According to r2SCAN+rVV10, the reaction O-SnCl3* + H2O → O-SnCl2(OH)* + HCl (co-reactant's ligand exchange; following O-H* + SnCl4 → O-SnCl3* + HCl; the grafted Sn is bonded to one O of the surface) on α-cristobalite SiO2(101) with 4.9 single silanols per nm² (1.63 nm² cell) has a Sn-O distance at the transition state (a bond that the reaction forms) of 1.97 Å, a H-O distance at the transition state (a bond that the reaction forms) of 1.00 Å, a H-Cl distance at the transition state (a bond that the reaction forms) of 1.38 Å, a O-H distance at the transition state (a bond that the reaction breaks, shorter of two) of 1.49 Å, a O-H distance at the transition state (a bond that the reaction breaks, longer of two) of 1.61 Å and a Sn-Cl distance at the transition state (a bond that the reaction breaks) of 3.39 Å.